Compound; Space group; Functional; Result
Ho2Pd2Pb; P4/mbm; r2SCAN; "smallest palladium–palladium separation d_min 2.77 angstrom; Ho–Pd nearest-neighbor distance 2.87 angstrom; Pd–Pb nearest-neighbor distance 3.09 angstrom"
HgAlF5; Immm; r2SCAN; electronic band gap at the r2SCAN level without SOC 3.48 eV
Ru2SnP; Pmmn; r2SCAN; D(EF) with spin-orbit interaction 0.51 per eV per atom
C24H20Br2N2O4; P-1; r²SCAN+rVV10; "m*_DOS (electrons) 3.4 m₀; 300 K effective density of conduction-band states NC 1.6e+20 cm^-3; energy separation to the next conduction band 0.08 eV; hole effective mass 12 m₀; valence band DOS mass 13 m₀; valence band effective density of states Nv at room temperature 1.1e+21 cm^-3"
CaPdZn11; C2/m; r2SCAN; "Im ε_inter at ħω = 0.5 eV 153; Im ε_inter at ħω = 0.75 eV 80; Im ε_inter at ħω = 1 eV 45; Im ε_inter at ħω = 1.25 eV 32; Im ε_inter at ħω = 1.5 eV 26; Im ε_inter at ħω = 2 eV 18"
KTaV2O8; Pnma; r2SCAN; "occupation n_2p per O atom 4.8; occupied O 2p band centre relative to the VBM -1.98 eV"
Y3Mg3Rh2Au; P-62m; r2SCAN; "abs. cross section per particle volume (small sphere in water, 400–700 nm) 18 μm²/μm³; abs. cross section per particle volume (small sphere in water, 700–1350 nm) 5.2 μm²/μm³"
YbAuAl; Pnma; r2SCAN; "reflectance dip wavelength 510 nm; R_min at the reflectivity dip 50 %"
C8H7CuO2S; Pc; r²SCAN+rVV10; "H–C nearest-neighbor distance 1.08 angstrom; C–O nearest-neighbor distance 1.22 angstrom; smallest carbon–carbon separation d_min 1.38 angstrom; C–S nearest-neighbor distance 1.78 angstrom; Cu–S nearest-neighbor distance 2.21 angstrom"
La2MgFeO6; C2/m; r²SCAN+U; "effective electron mass at 19° to the c direction 23 m₀; electron effective mass along the b axis 29 m₀"
Bi2NiZrO6; P21/c; r²SCAN+U; mean atomic spin moment of nickel including its induced spin density 2 Bohr magnetons
BiAsO3; P21/c; r²SCAN+rVV10; "G 29.2 GPa; Young's modulus 69.9 GPa; lateral contraction ratio ν 0.20; ρ_calc 7.38 g/cc; B 36.4 GPa; A^U 0.69"
CsIn4Cl5; C2/m; r²SCAN+rVV10; "E above hull 120 meV/atom; energy of cohesion 2.98 eV per atom; ρ_calc 3.84 g/cc"
trigonal PtBi2; P31m; r²SCAN+rVV10; bulk modulus 55 GPa
Sc3MnRh4; R-3m; r2SCAN; "Sc 3d contribution to N(EF) in states per eV per Sc atom 0.19; Mn 3d contribution to N(EF) in states per eV per Mn atom 0.11; Rh 4d contribution to N(EF) in states per eV per Rh atom 0.12"
Ra2InTaO6; Fm-3m; r2SCAN; cell volume per atom 15 Å³/atom